{"compound": "Pd4Ag", "space_group": "R-3m", "system": "(10-11) surface plane, 9.5 Å film", "method": "GGA-PBEsol", "surface energy [J m⁻²]": 1.82}
{"compound": "TiSi2NbC4", "space_group": "P3m1", "system": "neutral O interstitial, 32-atom cell, from the pure elements", "method": "SevenNet-0 (machine-learned potential)", "ΔE_f [eV]": -0.65}
{"compound": "Np2Rh2In", "space_group": "P4/mbm", "method": "GGA-PBEsol", "volume [Å³/atom]": 19.9}
{"compound": "VSe5", "space_group": "Cmcm", "method": "HSE06+D3(BJ)", "remark": "doubtful: it includes the strain energy of another functional's geometry", "E_form [eV per atom]": -0.43}
{"compound": "LaBiO4", "space_group": "C2/c", "system": "(001) surface plane, 8.3 Å film", "method": "HSE06 hybrid DFT", "electron affinity χ [eV]": 4.39}
{"compound": "BeSnSb2", "system": "(110)-oriented film, about 11 Å thick (on the ordered crystal's own axes), with As for the outermost Sb", "method": "optB86b-vdW", "remark": "doubtful: the gap is so narrow that the bands may be crossed or inverted", "calculated smallest valence-to-conduction band gap at the same k-point [eV]": 0.270}
{"compound": "double perovskite strontium aluminum niobate", "system": "substitutional Zr impurity at the Sr site, 1 in 8", "method": "HSE06 hybrid DFT", "unit-cell edge length a [Å]": 7.776, "relative change in mean atomic volume [%]": 0.233}
{"compound": "HoNi2Ge2", "space_group": "I4/mmm", "method": "MS-B86bl", "remark": "not the ground state", "net magnetization [μB/atom]": 0.79}
{"compound": "Au4Cu2Zn3", "space_group": "C2/m", "method": "PET-OMAD-S (machine-learned potential)", "compression modulus [GPa]": 140}
{"compound": "Hf3NbAl8", "space_group": "Cm", "system": "Zn substituting for Al (site 2 of 4), 1 in 24", "method": "r2SCAN+SOC", "electronic DOS in a window of about ±0.4 eV centered on the Fermi energy [states/eV per atom]": 0.347}
{"compound": "LaY2In", "space_group": "I-4m2", "system": "(100) surface, 9.5 Å film", "method": "rMS-RPBEl", "work function [eV]": 2.90}
{"compound": "YSc2Hf3C5N", "space_group": "P1", "method": "r2SCAN meta-GGA", "average distance from C to its 6 nearest neighbors [Å]": 2.355}
{"compound": "ZrTi2MoN2", "space_group": "P2/m", "system": "neutral H interstitial, 24-atom cell", "method": "r2SCAN meta-GGA", "electronic DOS in a window of about ±0.4 eV centered on the Fermi energy [states/eV per atom]": 0.431}
{"compound": "Zr2PdGe2", "space_group": "C2/m", "system": "substitutional Sn impurity at the Ge site (next to 1 Ge, 3 Pd and 5 Zr), 1 in 12", "method": "SevenNet-l3i5 (machine-learned potential)", "substitutional energy [eV]": 0.85}
{"compound": "Ti2SiN", "space_group": "P63/mmc", "method": "r2SCAN meta-GGA", "electronic DOS in a window of about ±0.4 eV centered on the Fermi energy [states/eV per atom]": 0.403}
{"compound": "Rb3MgH5", "space_group": "I4/mcm", "system": "substitutional Bi impurity at the Mg site, 1 in 4", "method": "r2SCAN meta-GGA", "net spin magnetization integrated over the cell [μB]": 1, "maximum local spin moment [μB]": 0.257}
{"compound": "NbTe5", "space_group": "Cmcm", "system": "two-dimensional crystal, 2 layers", "method": "r2SCAN+D3(BJ)", "electronic DOS in a window of about ±0.2 eV centered on the Fermi energy [states/eV per atom]": 0.410}
{"compound": "tin(IV) sulfide", "space_group": "R-3m", "system": "substitutional Y impurity at the Sn site (site 1 of 2), 1 in 12", "method": "r2SCAN+rVV10", "unit-cell edge length a [Å]": 3.685, "length of lattice vector c [Å]": 53.21, "mean dopant-site bond length (CN = 6) [Å]": 2.688, "relative change in mean atomic volume [%]": 0.370}
{"compound": "silver(II,III) oxide", "space_group": "P2_1/c", "system": "(010) surface plane, 9.2 Å film", "method": "vdW-DF-C09", "work function [eV]": 6.26}
{"compound": "Au3In4Sn2", "space_group": "I-4m2", "system": "(100) surface plane, 4.6 Å film", "method": "r2SCAN+SOC", "work function [eV]": 4.21}
{"compound": "CsRb2Au3SbAs", "space_group": "R3m", "method": "OFR2", "electron effective mass [mₑ]": 0.32}
{"compound": "CaRu2C2", "space_group": "I4/mmm", "system": "(100) surface plane, 7.5 Å film", "method": "GGA-PBEsol", "surface energy [J m⁻²]": 1.72}
{"compound": "VRu2Zn", "space_group": "Fm-3m", "system": "neutral Ru-on-Zn antisite defect, 32-atom cell, from the pure elements", "method": "SevenNet-0 (machine-learned potential)", "ΔE_f [eV]": 0.76}
{"compound": "Ag3Te", "space_group": "P6_3/mmc", "system": "(10-10) surface plane, 10.7 Å film", "method": "HSE06 hybrid DFT", "calculated smallest valence-to-conduction band gap at the same k-point [eV]": 0.843}
{"compound": "RuInPb", "space_group": "Imma", "method": "HSE06 hybrid DFT", "volume [Å³/atom]": 22.2}
{"compound": "CuMnNiGeO6", "space_group": "R3", "method": "r2SCAN meta-GGA", "remark": "not the ground state", "E_form [eV per atom]": -1.53}
{"compound": "RbGdTe4", "space_group": "P4/nbm", "system": "(100) surface plane, 6.8 Å film", "method": "HSEsol", "net magnetization [μB/atom]": 1.17}
{"compound": "Co2Si3", "space_group": "P-3m1", "system": "(0001) surface plane, 4.6 Å film", "method": "DFT-LDA", "remark": "doubtful: a missing or small moment may come from starting with too little spin, or none", "work function [eV]": 4.88}
{"compound": "PbGe2F6", "space_group": "C2/m", "method": "r2SCAN meta-GGA", "unit-cell edge length a [Å]": 9.977, "unit-cell edge length b [Å]": 6.806, "length of lattice vector c [Å]": 4.558}
{"compound": "V12MnAl3", "space_group": "Pmmm", "system": "neutral V vacancy (site 1 of 5), 32-atom cell, from the pure elements", "method": "r2SCAN+rVV10", "ΔE_f [eV]": 3.30}
{"compound": "Sr2Ag2Ga", "space_group": "C2/c", "system": "(010) surface, 12.1 Å film", "method": "r2SCAN+rVV10", "work function [eV]": 2.95}
{"compound": "GdPdBi", "space_group": "F-43m", "system": "(110) surface, 11.8 Å film", "method": "GGA-PBEsol", "net magnetization [μB/atom]": 2.33}